DFT results

compound  space group  theory  result
Mg4Hg2In2Te  I4/mmm  DFT-r2SCAN  width of the hyperbolic energy window 0.00 eV; CIELAB chroma C*ab 5; CIE L* 91; colour coordinate a* 5; CIE b* 1; lowest principal plasma energy 4.47 eV
Mg2Pt2Sn  P-3m1  DFT-r2SCAN  width of the hyperbolic energy window 0.17 eV; CIELAB chroma C*ab 8; CIE L* 77; colour coordinate a* 6; CIE b* 5; lowest principal plasma energy 4.40 eV
CaZn₂  P6₃/mmc  DFT-r2SCAN  width of the hyperbolic energy window 0.00 eV; CIELAB chroma C*ab 2; CIE L* 86; colour coordinate a* 0.00; CIE b* -2; lowest principal plasma energy 4.57 eV
CaGe₂Ir₂  I4/mmm  DFT-r2SCAN  width of the hyperbolic energy window 0.00 eV; CIELAB chroma C*ab 9; CIE L* 72; colour coordinate a* -3; CIE b* 9; lowest principal plasma energy 3.85 eV
TiMo2  I4/mmm  r2SCAN+D4  width of the hyperbolic energy window 0.00 eV; CIELAB chroma C*ab 1; CIE L* 82; colour coordinate a* 1; CIE b* -1; lowest principal plasma energy 4.45 eV
AlNi₂Si₃  Pn3̄m  DFT-r2SCAN  width of the hyperbolic energy window 0.00 eV; CIELAB chroma C*ab 11; CIE L* 71; colour coordinate a* 2; CIE b* -11; lowest principal plasma energy 6.15 eV
InSnTe2  R-3m  r2SCAN+rVV10  width of the hyperbolic energy window 0.00 eV; CIELAB chroma C*ab 6; CIE L* 86; colour coordinate a* -4; CIE b* 4; lowest principal plasma energy 4.65 eV
SbTe₃Th₄  Pm3̄m  DFT-r2SCAN  width of the hyperbolic energy window 0.00 eV; CIELAB chroma C*ab 11; CIE L* 62; colour coordinate a* 10; CIE b* 3; lowest principal plasma energy 4.88 eV
AlCa₂Hg  P4/mmm  DFT-r2SCAN  width of the hyperbolic energy window 0.00 eV; CIELAB chroma C*ab 7; CIE L* 79; colour coordinate a* 7; CIE b* -1; lowest principal plasma energy 4.67 eV
BaPt₂  P6/mmm  DFT-r2SCAN  width of the hyperbolic energy window 0.00 eV; CIELAB chroma C*ab 2; CIE L* 74; colour coordinate a* 1; CIE b* -2; lowest principal plasma energy 1.15 eV
NaCl-type GeTh  -  DFT-r2SCAN  width of the hyperbolic energy window 0.00 eV; CIELAB chroma C*ab 4; CIE L* 70; colour coordinate a* 1; CIE b* -3; lowest principal plasma energy 1.70 eV
CaIn₂Te  P4/mmm  r2SCAN+rVV10  width of the hyperbolic energy window 1.28 eV; CIELAB chroma C*ab 6; CIE L* 83; colour coordinate a* 0.00; CIE b* 6; lowest principal plasma energy 0.21 eV
PRh₆Sc₂  Fm3̄m  DFT-r2SCAN  width of the hyperbolic energy window 0.00 eV; CIELAB chroma C*ab 8; CIE L* 82; colour coordinate a* -2; CIE b* 8; lowest principal plasma energy 4.30 eV
Li2Cd2Al  R-3m  DFT-r2SCAN  width of the hyperbolic energy window 0.00 eV; CIELAB chroma C*ab 2; CIE L* 84; colour coordinate a* 2; CIE b* 0.00; lowest principal plasma energy 5.33 eV
KSe₆Th₂  Immm  r2SCAN+rVV10  width of the hyperbolic energy window 1.62 eV; CIELAB chroma C*ab 10; CIE L* 61; colour coordinate a* 4; CIE b* 9; lowest principal plasma energy 0.16 eV
AuCu3-type Tl₃Y  Pm3̄m  DFT-r2SCAN  width of the hyperbolic energy window 0.00 eV; CIELAB chroma C*ab 6; CIE L* 88; colour coordinate a* -1; CIE b* 6; lowest principal plasma energy 6.52 eV
pilsenite (Bi₄Te₃)  -  DFT-r2SCAN  width of the hyperbolic energy window 0.00 eV; CIELAB chroma C*ab 2; CIE L* 91; colour coordinate a* -1; CIE b* 1; solar-weighted absorptance of a planar surface 29 %
BiTaS2  P63/mmc  r2SCAN+rVV10  width of the hyperbolic energy window 0.56 eV; CIELAB chroma C*ab 6; CIE L* 70; colour coordinate a* 6; CIE b* 1; solar-weighted absorptance of a planar surface 46 %
beta-O₂Pb  P4₂/mnm  DFT-r2SCAN  width of the hyperbolic energy window 0.00 eV; CIELAB chroma C*ab 1; CIE L* 51; colour coordinate a* 1; CIE b* 1; solar-weighted absorptance of a planar surface 80 %
Cu₅GaZn₄  P4/mmm  DFT-r2SCAN  width of the hyperbolic energy window 0.00 eV; CIELAB chroma C*ab 10; CIE L* 80; colour coordinate a* 10; CIE b* 0.00; lowest principal plasma energy 8.01 eV
Mg7Pt8Zn2Ge8  R3m  DFT-r2SCAN  width of the hyperbolic energy window 0.00 eV; CIELAB chroma C*ab 24; CIE L* 81; colour coordinate a* 5; CIE b* 24; lowest principal plasma energy 4.43 eV
Pt2B  P63/mmc  DFT-r2SCAN  width of the hyperbolic energy window 0.00 eV; colour coordinate a* 1; Q_LSP (−ε′/ε″) at 633 nm 0.19
GaAl2Ge3  P2/m  DFT-r2SCAN  width of the hyperbolic energy window 0.00 eV; CIELAB chroma C*ab 1; CIE L* 95; colour coordinate a* 0.00; CIE b* -1; lowest principal plasma energy 9.10 eV
C14 Laves phase BaMg₂  -  DFT-r2SCAN  width of the hyperbolic energy window 0.00 eV; CIELAB chroma C*ab 3; CIE L* 82; colour coordinate a* 3; CIE b* 2; lowest principal plasma energy 1.96 eV